Calculated properties

## GaAl3AsSb3 (space group R3m), +3% uniaxial strain along [1-100]
r2SCAN results
unit-cell edge length a: 4.363 Å
c: 41.66 Å
density ρ: 4.370 g/cc
mean distance to the closest neighbouring atom: 2.595 Å
minimum first-shell distance around Ga: 2.644 Å
maximum first-shell bond length around gallium: 2.668 Å

## CaSb$_{2}$SnO$_{6}$ (space group R3, #146)
r2SCAN results
lowest Γ-point phonon frequency excluding acoustic modes (imaginary reported as negative): 44.77 1/cm
average ε$_{∞}$: 3.768
n$_{∞}$ (orientational average): 1.941
signed birefringence (n$_{ε}$ − n$_{ω}$): -0.058

## LaYCo (space group Immm), at 2 GPa
PET-OMat-S (machine-learned potential) results
average volume per atom: 25.0 Å³ per atom

## HfVI$_{6}$ (space group P-31m, #162)
PET-OMat-S+D3(BJ) (machine-learned potential) results
remark: not the ground state; without LO-TO splitting
highest Γ-point phonon frequency: 210 1/cm

## SrAg2PbS4 (space group I222), on the lattice of SrAg2GeS4
r2SCAN results
remark: without LO-TO splitting
highest Γ-point phonon frequency: 341 1/cm

## RbAgC2 (space group P4/mmm)
vdW-DF2 results
lowest Γ-point phonon frequency excluding acoustic modes (imaginary reported as negative): 42.02 1/cm

## Au$_{2}$SiTe$_{3}$ (space group Cmc2$_{1}$, #36)
rVV10 results
average volume per atom: 30.8 Å³ per atom

## K$_{2}$CuCl (space group Cmcm, #63)
LDA results
near-Fermi-level density of states (DOS, window half-width ≈ 0.2 eV): 0.207 states/eV per atom

## SnZrBr6 (space group R-3)
WC results
electron effective mass: 0.52 m_e

## Ga2B2N3As (space group Cm)
r2SCAN results
density ρ: 5.458 g/cc
mean distance to the closest neighbouring atom: 1.743 Å
unit-cell edge length a: 11.46 Å
b: 3.092 Å
c: 5.397 Å
conventional-cell β: 117.9 deg

## ordered Mg$_{0.6}$Zn$_{0.4}$O (space group R-3m, #166), at a pressure of 2 GPa
GW (G₀W₀@r2SCAN) results
calculated energy band gap: 5.40 eV

## CaAgTeCl (space group R-3m, #166)
LDA results
enthalpy of formation: -1.39 eV/atom

## InCdBiBr$_{4}$Cl$_{2}$ (space group C2, #5)
EV93 results
harmonic average of the effective mass of holes over crystal directions: 0.846 m_e

## Ni$_{4}$InSn$_{7}$ (space group P-43m, #215)
HSE06 results
remark: doubtful
near-Fermi-level density of states (DOS, window half-width ≈ 0.4 eV): 0.341 states/eV per atom
energy of mixing ΔE$_{mix}$ (reference states: NiSn$_{2}$ and NiIn$_{2}$, both in space group Fm-3m): -16.19 meV atom⁻¹

## CoPdNi$_{4}$ (space group P3m1, #156), +1.2% strain applied along the [11-20] axis
r2SCAN results
near-Fermi-level density of states (DOS, window half-width ≈ 0.2 eV): 1.145 states/eV per atom
electron spin polarization in an energy window around E$_{F}$: -73.10 %
largest local spin magnetic moment μ$_{spin}$: 2.022 μB
strain energy E$_{s}$: 1.238 meV atom⁻¹
uniaxial stress (tension positive): 2.824 GPa

## NbMo$_{2}$Cu (space group Ama2, #40)
PET-OMAD-S (machine-learned potential) results
average volume per atom: 14.9 Å³ per atom

## ZrTaAl4 (space group F-43m)
PBEsol results
enthalpy of formation: -0.35 eV/atom

## Ti$_{3}$CuAl$_{2}$ (space group P3m1, #156)
PBEsol results
elastic constant C$_{33}$: 220.8 GPa
elastic constant C$_{44}$: 49.80 GPa
Voigt-Reuss-Hill Poisson ratio ν$_{VRH}$: 0.393

## Ag2Rh3Zn (space group P4/mmm), on the lattice of Ag2Cu3Zn
HSE06 results
near-Fermi-level density of states (DOS, window half-width ≈ 0.2 eV): 0.581 states/eV per atom
electron spin polarization in an energy window around E$_{F}$: -51.69 %
largest local spin magnetic moment μ$_{spin}$: 1.286 μB

## ordered Ga$_{2}$S$_{2}$Te$_{0.5}$Se$_{0.5}$ (space group Imm2, #44)
HISS results
calculated energy band gap: 3.38 eV

## GeSi$_{2}$ (space group I-4m2, #119), -2.4% strain applied along the [001] axis
HSE06 results
calculated energy band gap: 0.75 eV

## rock-salt TaC (space group Fm-3m), +1.6% biaxial strain in the (110) plane, other dimensions held
HSE03+SOC results
near-Fermi-level density of states (DOS, window half-width ≈ 0.2 eV): 0.272 states/eV per atom
mean carrier speed at the Fermi energy: 11.10 10⁵ m/s
strain energy E$_{s}$: 14.23 meV atom⁻¹
average in-plane normal stress (+ tensile, − compressive): 12.48 GPa

## Mg8SeSTe6 (space group Pm)
r2SCAN results
avg. distance from Mg to its 4 NNs: 2.731 Å

## ordered Mg$_{0.2}$Zn$_{0.8}$Se$_{0.2}$Te$_{0.8}$ (space group R3m, #160), at a pressure of 1 GPa
r2SCAN results
ΔV/V$_{0}$: -1.946 %

## Ti6InGe (space group P-6m2)
PBEsol results
near-Fermi-level density of states (DOS, window half-width ≈ 0.2 eV): 0.841 states/eV per atom

## Ca$_{2}$CuZn$_{6}$ (space group P-3m1, #164)
r2SCAN results
average volume per atom: 17.9 Å³ per atom

## WAl (space group P4/nmm, #129)
r2SCAN+D3(BJ)-ATM results
near-Fermi-level density of states (DOS, window half-width ≈ 0.4 eV): 0.459 states/eV per atom
isotropically averaged Drude plasma energy: 4.581 eV
ω$_{p}$ (basal plane): 5.184 eV
Drude plasma energy ħω_p along the c axis: 3.035 eV
mean ρ$_{0}$ × λ over crystal directions: 13.90 10⁻¹⁶ Ω m²
resistivity–mean free path product in the basal plane: 10.95 10⁻¹⁶ Ω m²

## La2Ir2Ni (space group Immm), +4.5% biaxial strain in the (001) plane
r2SCAN results
lowest Γ-point phonon frequency excluding acoustic modes (imaginary reported as negative): 54.86 1/cm

## MgH$_{4}$O$_{2}$Br$_{2}$ (space group C2/m, #12)
r2SCAN results
remark: without LO-TO splitting
highest Γ-point phonon frequency: 3602 1/cm

## W$_{2}$Cu$_{3}$Zn (space group P4/mmm, #123)
r2SCAN results
density ρ: 13.02 g/cc
mean distance to the closest neighbouring atom: 2.620 Å
unit-cell edge length a: 2.685 Å
Cu-site bond length averaged over the 12 nearest neighbours: 2.658 Å

## Ge3Si6C (space group Cm)
r2SCAN+rVV10 results
average volume per atom: 18.7 Å³ per atom

## ZrTaW$_{2}$Si$_{2}$ (space group Fmm2, #42)
HSE06 results
average volume per atom: 15.7 Å³ per atom